Simulation summary

Within DFT-r2SCAN, a GaIr<sub>2</sub>LaCa(101) slab (Imm2) (La-terminated, with 2 Ir beneath) is found to have an E<sub>vac</sub> − E<sub>F</sub> of 2.0 eV.
Within DFT-r2SCAN, a Re<sub>2</sub>N(0001) slab (P6<sub>3</sub>/mmc) (terminated by a half layer of N, with Re beneath) is found to have an E<sub>vac</sub> − E<sub>F</sub> of 5.8 eV.
Within DFT-r2SCAN, the (100) surface of U2Ir2Sn (P4/mbm) (ending in Sn over Ir) is found to have an E<sub>vac</sub> − E<sub>F</sub> of 4.3 eV.
The (110) surface of Mn2NbAl (Fm-3m) (ending in Mn2NbAl over Mn2NbAl) was studied in DFT-r2SCAN, where its E<sub>vac</sub> − E<sub>F</sub> equals 4.3 eV.
Within DFT-r2SCAN, the (101) surface of CaFe4Al8 (I4/mmm) (ending in half a plane of Al over CaFe2Al2) is found to have an E<sub>vac</sub> − E<sub>F</sub> of 3.7 eV.
Within DFT-r2SCAN, a Rh<sub>4</sub>LaSr(100) slab (F-43m) (terminated by 2 Rh, with La beneath) is found to have an E<sub>vac</sub> − E<sub>F</sub> of 4.0 eV.
a Cu<sub>4</sub>SrSbP<sub>2</sub>(100) slab (P4/mmm) (terminated by a half layer of Cu<sub>2</sub>P<sub>2</sub>, with SrCu<sub>2</sub>Sb beneath) was studied in DFT-r2SCAN, where its E<sub>vac</sub> − E<sub>F</sub> equals 4.9 eV.
Within DFT-r2SCAN, a L21 InHfPd<sub>2</sub>(111) slab (In-terminated, with Pd beneath) is found to have an E<sub>vac</sub> − E<sub>F</sub> of 4.1 eV.
Within DFT-r2SCAN, a MnCo<sub>3</sub>La<sub>4</sub>O<sub>12</sub>(100) slab (P-1) (terminated by a half layer of O, with 2 O beneath) is found to have an E<sub>vac</sub> − E<sub>F</sub> of 5.5 eV.
Within DFT-r2SCAN, the (10-10) surface of SmAuSn (P63mc) (ending in AuSn over 2 Sm) is found to have an E<sub>vac</sub> − E<sub>F</sub> of 4.5 eV.
Within DFT-r2SCAN, a LaSi<sub>10</sub>(10-10) slab (P6<sub>3</sub>/mmc) (terminated by 2 Si, with 2 Si and Si beneath) is found to have an E<sub>vac</sub> − E<sub>F</sub> of 4.6 eV.
Within DFT-r2SCAN, a ZrY<sub>5</sub>N<sub>6</sub>(010) slab (C2/m) (Y<sub>2</sub>N<sub>2</sub>-terminated, with YZrN<sub>2</sub> beneath) is found to have an E<sub>vac</sub> − E<sub>F</sub> of 2.8 eV.